First-principles data

compound & symmetry & case & functional & remark & result \\
\hline
freestanding (001)-oriented tetragonal HfO2 (P42/nmc) thin film with a thickness of 6 cation layers & - & (a, b, c) = (3.6, 3.6, 5.2) Å for indexing, 2:1 F-for-O exchange on both faces, 2 O replaced per face per 25 Å² cell & one-shot HSE06 on r²SCAN+rVV10 orbitals and geometries & not checked against measurements & energy of the crystal that it was cut from relative to the bulk monoclinic (P21/c) phase 155.5 meV per cation \\
InP & F-43m & Al on In's site at the coherent twin boundary on (111), a rotation twin, charge 0, relative to its site in the bulk & PBEsol on rescaled r²SCAN geometries (VASP) & not checked against measurements & site energy (1.3 Å from the fault's middle towards the anion face, in hexagonal stacking) 0.013 eV; site energy (2.1 Å from the fault's middle towards the cation face, in cubic stacking) -0.005 eV \\